First-principles data

RPBE//rev-vdW-DF2 gives the reaction Mo(CH3C(CH2)(CH3)N)((CH3)3CN)(N(CH3)2)2* → Mo((CH3)3CN)(N(CH3)2)2* + CH3C(CH2)(CH3)N* on Mo/Si-terminated tetragonal MoSi2(110) (remark: the barrier may be too low, as DFT didn't follow the whole path) an activation barrier from the adsorbed reactant of 0.13 eV.
HSE06+rVV10 on r2SCAN+rVV10 geometries gives one Ca atom on free-standing monolayer 1T-PtSe2 with one Se vacancy in the upper face (remark: the same calculation in r2SCAN+rVV10 missed its lab check) a binding energy (at its deepest site, against the free atom, positive if bound) of 4.29 eV, an energy relative to the free atom (at the transition state for passing through) of -1.81 eV, an energy relative to an adatom on the pristine sheet (at its deepest site) of -1.60 eV and an energy relative to an adatom on the pristine sheet (at the transition state for passing through) of 0.88 eV.
transition-state theory on r2SCAN+rVV10 with PBEsol's prefactor gives a single Ta atom adsorbed at a close-packed step of Rh(100) (remark: this method missed its lab check on barriers; the program warned about an electronic state; the slab's magnetism may be an artefact) a rate per path of descending the step by a hop (25 °C) of 4e-24 s⁻¹, a rate per path of descending the step by a hop (100 °C) of 5.9e-17 s⁻¹, a rate per path of descending the step by a hop (250 °C) of 8.9e-09 s⁻¹ and a rate per path of descending the step by a hop (400 °C) of 0.00030 s⁻¹.
rev-vdW-DF2 gives the band of the rock of CH3 bonded to Al (mixed with the bend of OH bonded to two Al; the lower in wavenumber of 2 such; one mode per cell) at the reacting site after the step O-SiMe3* + AlMe3 → O-AlMe2* + SiMe4 (earlier: SiMe3(NMe2) binds at O-H and loses NMe2 as HNMe2) on surface-hydroxylated α-Al2O3(0001) with bridge-bonded OH at an areal density of 15.3 nm⁻² (cell area 1.4 nm²) (remark: not checked against measurements; the product may have lower forms; less sure, as it couples to atoms that were held) an infrared intensity (per cell, field normal to the surface) of 1.7 km/mol.
r2SCAN+rVV10 predicts that an isolated Cr adatom on Re(0001) (remark: this method missed its lab check on barriers; functionals disagree on its spin) has a hopping diffusion barrier in the easiest direction of 0.094 eV.
r2SCAN+rVV10 gives the band of the antisymmetric C-H stretch of CH3 bonded to N (the higher in wavenumber of 2 such; 5 modes per cell) at the reacting site before the step O-Mo(NMe2)3* → O-MoH(NMe2)2* + MeN=CH2 (earlier: Mo(NMe2)4 binds at O-H and loses NMe2 as HNMe2) on OH-terminated α-cristobalite SiO2(101) with 4.9 single Si-OH groups per nm² (cell area 1.6 nm²) (remark: such values missed their lab check in r2SCAN+rVV10) a harmonic wavenumber (intensity-weighted mean) of 3102 cm-1, an anharmonic wavenumber (Morse estimate) of 2971 cm-1 and a harmonic wavenumber with D in place of H of 2296 cm-1.
PBEsol on HSE06 geometries predicts that the Be_Al–Ge_Al complex in w-aluminum nitride (charge -1, spin 1/2, about Cs symmetry, nucleus: N with 3 Al at 1.86 to 1.89 Å and 1 Ge at 2.00 Å, 2.0 Å from the atom with the most spin, mean of 2 alike) (remark: this charge is never the stable one) has an isotropic ¹⁴N hyperfine coupling a of 73.1 MHz, an axial ¹⁴N hyperfine coupling b (A∥ = a + 2b) of 5.10 MHz, a quadrupole coupling eQVzz/h of ¹⁴N of 1.48 MHz and a net spin on the atom (in its Voronoi cell) of 0.127 electrons.
r2SCAN+rVV10 gives B2H6 on clean β-Si3N4(0001) (coverage 0.67 per nm², reacted: split into B2H5 (on N and Si) and H (on Si), 2 B-H bonds opened) (remark: not checked against measurements; the surface is metastable, as it has a lower form; other products may be lower) a reactive adsorption energy from the gas (negative if exothermic) of -4.10 eV.
PW6B95-D3(BJ)//ωB97X-D3(BJ) predicts that the gas-phase insertion pathway from Sn(CH3)4 + SiHCl to Sn(SiHClCH3)(CH3)3 (remark: the same calculation in ωB97M-V missed its lab check on activation energies) has an activation enthalpy at 298 K (from separated reactants, singlet path) of 5.2 kJ/mol.
rev-vdW-DF2 on r2SCAN+rVV10 geometries gives one N atom on free-standing monolayer 1H-WS2 with one S vacancy in the upper face (where it lands from above) a net spin moment of 1 μB.
LAK on r2SCAN geometries predicts that an O atom (bonded to 2 In and 1 Ga; 3.00 Å from the defect) at an O vacancy with one H 2.3 Å away (charge -1; as H on metal; the missing O was bonded to 4 In; the metals nearest to the vacant site are Ga at 1.6 Å, In at 2.2 Å, In at 2.3 Å, In at 2.6 Å and In at 3.7 Å) in amorphous In-Ga-O with In:Ga = 3:1 (remark: such values missed their lab check; a learned potential made the glass; it may ionize in a larger cell; metals trap two of the electrons, and in HSE06 such forms are almost never as stable as charge +1) has a quadrupole coupling C_Q of ¹⁷O of 3.56 MHz.
transition-state theory on PBEsol with r2SCAN+rVV10's prefactor predicts that a single Ag adatom on monolayer WSe2 under 3% of biaxial tension (remark: the same calculation in r2SCAN+rVV10 missed its lab check on barriers; only a scale, as the barrier is under 3 kT) has a rate per path of hopping in the easiest direction (100 °C) of 7e+10 s⁻¹, a rate per path of hopping in the easiest direction (250 °C) of 1.4e+11 s⁻¹ and a rate per path of hopping in the easiest direction (400 °C) of 2.1e+11 s⁻¹.